Computed values

formula & space group & system & theory & remark & surface energy σ [J/m²] & expt. \\
\hline
CsRb4I5 & R-3m & (11-20) surface, 7.8 Å film & PET-OMat-S (machine-learned potential) & - & 0.15 & - \\
(10-10)-oriented hexagonal HfCu2Al surface & P6_3/mmc, No. 194 & 7.2 Å slab & rev-vdW-DF2 & doubtful: it includes the strain energy of another functional's geometry & 2.38 & - \\
PtCuZn3 & C2/c & (001) surface, 8.7 Å film & HISS & doubtful: it includes the strain energy of another functional's geometry & 1.14 & - \\
(110)-oriented tetragonal Fe3PtNi2 surface & P4/mmm, No. 123 & 5.5 Å slab & hybrid DFT (HSE06) & doubtful: it includes the strain energy of another functional's geometry & 2.04 & - \\
(010)-oriented orthorhombic TaNiGe surface & Pnma, No. 62 & 3.7 Å slab & DFT (LDA) & doubtful: it includes the strain energy of another functional's geometry & 2.49 & - \\
cubic TlCl (thallium chloride) & Fm-3m, No. 225 & (001) surface plane, 12.7 Å slab & PET-MAD-S 1.6 (machine-learned potential) & - & 0.07 & - \\
(001)-oriented orthorhombic YbPtGe surface & Pnma, No. 62 & 11.2 Å slab & SevenNet-0 (machine-learned potential) & - & 1.05 & - \\
(010)-oriented monoclinic Hg3SSe2 surface & Cc, No. 9 & 19.3 Å slab & PET-OMat-S (machine-learned potential) & - & 0.14 & - \\
(100)-oriented orthorhombic Nb2WTiO8 surface & Cmmm, No. 65 & 10.2 Å slab & DFT (PBEsol) & - & 0.95 & - \\
(100)-oriented orthorhombic BeZnS2 surface & Pna2_1, No. 33 & 12.4 Å slab & DFT (LDA) & doubtful: it includes the strain energy of another functional's geometry & 0.66 & - \\
BaSrRu2O6 & I-42m & (100) surface, 11.1 Å film & MACE-MPA-0 (machine-learned potential) & - & 0.97 & - \\
(11-20)-oriented rhombohedral InGa2B2P5 surface & R3m, No. 160 & 5.4 Å slab & DFT (PBEsol) & doubtful: the cells may differ in a second way, such as a distortion that only some of them made, so their differences needn't come from the stated change & 0.50 & - \\
(010)-oriented orthorhombic TaW3Mo4 surface & Immm, No. 71 & 6.7 Å slab & PET-MAD-S 1.6 (machine-learned potential) & - & 3.16 & - \\
(110)-oriented tetragonal Ti4FeRh surface & P4/mmm, No. 123 & 4.2 Å slab & DFT (PBEsol) & - & 2.23 & - \\
(100)-oriented tetragonal Ti5ZnGa2 surface & I4/mmm, No. 139 & 6.0 Å slab & DFT (LDA) & doubtful: it includes the strain energy of another functional's geometry & 2.20 & - \\
monoclinic BaTiO3 (barium titanate) & C2/c, No. 15 & (001) surface plane, 11.9 Å slab & r2SCAN+D3(BJ)-ATM & - & 0.70 & - \\
(100)-oriented tetragonal Zr4RhGa surface & I422, No. 97 & 6.6 Å slab & DFT (PBEsol) & - & 1.98 & - \\
Ca2RhIn3 & P63/mmc & (10-10) surface, 10.2 Å film & DFT (r2SCAN) & - & 0.77 & - \\
hexagonal TiSe (titanium monoselenide) & P-6m2, No. 187 & (11-20) surface plane, 11.8 Å slab & HISS & doubtful: it includes the strain energy of another functional's geometry & 1.13 & - \\
(110)-oriented tetragonal Zr2AgIn surface & P4/mmm, No. 123 & 6.6 Å slab & PET-MAD-S 1.6 (machine-learned potential) & - & 1.47 & - \\
(100)-oriented delta-TaNO surface & - & 7.8 Å slab & HSEsol+SOC & doubtful: it includes the strain energy of another functional's geometry & 1.07 & - \\
(100)-oriented tetragonal BaIn3Bi surface & I4mm, No. 107 & 7.3 Å slab & PET-OMAD-S (machine-learned potential) & doubtful: the cells may differ in a second way, such as a distortion that only some of them made, so their differences needn't come from the stated change & 0.43 & - \\
hexagonal Li3As (lithium arsenide) & P6_3/mmc, No. 194 & (0001) surface plane, 11.7 Å slab & DFT (PBEsol) & - & 0.48 & - \\
(001)-oriented monoclinic In2ZrCl6 surface & C2/m, No. 12 & 17.2 Å slab & PET-MAD-S 1.6 (machine-learned potential) & doubtful & 0.02 & - \\
GaP & P42/mnm & (001) surface, 7.7 Å film & DFT (PBEsol) & - & 0.77 & GaP (F-43m): surface energy = 2.6 J/m² (single crystal, (100) face, indentation bend fracture) \\
Zr3CoGe2 & Pnma & (001) surface, 5.2 Å film & r2SCAN+rVV10 & doubtful: it includes the strain energy of another functional's geometry & 1.96 & - \\
(101)-oriented tetragonal BeAg2I4 surface & I-42m, No. 121 & 16.7 Å slab & r2SCAN+D4+SOC & doubtful: it includes the strain energy of another functional's geometry & 0.16 & - \\
(010)-oriented monoclinic La6PtSe5 surface & C2/m, No. 12 & 12.8 Å slab & r2SCAN+SOC & doubtful: it includes the strain energy of another functional's geometry & 0.84 & - \\
hexagonal Mn (manganese) & P6_3/mmc, No. 194 & (0001) surface plane, 15.9 Å slab & DFT (PBEsol) & - & 3.04 & - \\
(11-20)-oriented rhombohedral RbScTe2 surface & R-3m, No. 166 & 4.3 Å slab & r2SCAN+D3(BJ)-ATM & - & 0.32 & - \\
(110)-oriented orthorhombic BaAg2SiSe2Te2 surface & Fmm2, No. 42 & 10.9 Å slab & PBEsol+SOC & doubtful: it includes the strain energy of another functional's geometry & 0.25 & - \\
(11-20)-oriented rhombohedral Cs2K2HgSb2 surface & R-3m, No. 166 & 15.2 Å slab & DFT (r2SCAN) & - & 0.22 & - \\